Q: What does HSE06 give for BaAg2O2 (I41/amd)?
A: The formation energy from the elements is -1.13 eV per atom.

Task: estimate the r²SCAN+rVV10 result for TaNb2B6 (P6/mmm, #191).
Answer: formation energy from the elements -0.75 eV per atom

Task: estimate the r2SCAN result for SrAg2Se2 (P-3m1).
Answer: formation energy from the elements -1.03 eV per atom

Task: estimate the r2SCAN result for Y3Au7Si4 (Immm, #71).
Answer: formation energy from the elements -0.64 eV per atom

Task: estimate the HSE06 result for Ba6CeO8 (Fm-3m, #225).
Answer: formation energy from the elements -2.77 eV per atom

Q: What does r²SCAN+rVV10 give for Ag2CuSbSe4 (I-4)?
A: The formation energy from the elements is -0.15 eV per atom.

Q: What does r²SCAN+rVV10 give for Al6C3N2 (R-3m)?
A: The formation energy from the elements is -0.65 eV per atom.

Task: estimate the r²SCAN+U result for β-NiB4O7.
Answer: formation energy from the elements -2.41 eV per atom

Task: estimate the r²SCAN+D4 result for AuAsS (Pca2_1, #29).
Answer: formation energy from the elements -0.12 eV per atom

Task: estimate the r2SCAN result for lithium zinc thiophosphate (I-4, #82).
Answer: formation energy from the elements -0.79 eV per atom

Task: estimate the r2SCAN result for SrPtO3 (P63mc).
Answer: formation energy from the elements -1.66 eV per atom

Task: estimate the r2SCAN result for Th3PN3 (R3m, #160).
Answer: formation energy from the elements -1.85 eV per atom